First-principles data

Calculations on Li2HgBr4 [Pc] with PBEsol yield a maximum thickness-shear mode (TSM) coupling k² of 10.8 %, a maximum e31,f of 0.26 C/m² and a maximum piezoelectric energy-harvesting FOM (e31,f)²/(ε_0ε_r) of 1.1 GPa. With r2SCAN+rVV10, we obtain for KNaNb2O6 [R3] a maximum thickness-shear mode (TSM) coupling k² of 84.3 %. With PBEsol, we obtain for tetragonal CsScO₂ [I4̄2d] a maximum thickness-shear mode (TSM) coupling k² of 3.0 %, a maximum e31,f of 0.55 C/m² and a maximum piezoelectric energy-harvesting FOM (e31,f)²/(ε_0ε_r) of 2.5 GPa. With r2SCAN, we obtain for orthorhombic LaTiTaO₆ [P2₁2₁2₁] a maximum thickness-shear mode (TSM) coupling k² of 0.2 %, a maximum e31,f of 0.49 C/m² and a maximum piezoelectric energy-harvesting FOM (e31,f)²/(ε_0ε_r) of 0.3 GPa. Calculations on monoclinic gallium oxide [Cc] with PBEsol yield a maximum thickness-shear mode (TSM) coupling k² of 16.6 %, a maximum e31,f of 1.73 C/m² and a maximum piezoelectric energy-harvesting FOM (e31,f)²/(ε_0ε_r) of 17.2 GPa. Calculations on Sr2Ge2TeO9 [I222] with PBEsol yield a maximum thickness-shear mode (TSM) coupling k² of 7.3 %, a maximum e31,f of 0.92 C/m² and a maximum piezoelectric energy-harvesting FOM (e31,f)²/(ε_0ε_r) of 7.0 GPa. With PBEsol, we obtain for tetragonal Li₂SrSnS₄ [I4̄2m] a maximum thickness-shear mode (TSM) coupling k² of 7.3 %, a maximum e31,f of 0.65 C/m² and a maximum piezoelectric energy-harvesting FOM (e31,f)²/(ε_0ε_r) of 4.1 GPa. With r2SCAN, we obtain for monoclinic BaNdO(BO₃) [Pm] a maximum thickness-shear mode (TSM) coupling k² of 16.2 %, a maximum e31,f of 2.19 C/m² and a maximum piezoelectric energy-harvesting FOM (e31,f)²/(ε_0ε_r) of 18.7 GPa.